With r²SCAN, we obtain for HgBi2 [P-3m1] a DOS within ~0.4 eV of EF of 0.264 states/eV per atom and a highest zone-center phonon frequency of the computed cell of 110.1 1/cm.

Calculations on ordered Ta0.5Nb0.5Mo4 [Cmmm, orthorhombic] (biaxially strained by +1% in the (001) plane) with MACE-MPA-0 (machine-learned potential) (remark: without LO-TO splitting) yield a highest optical phonon frequency at Γ of 244 1/cm.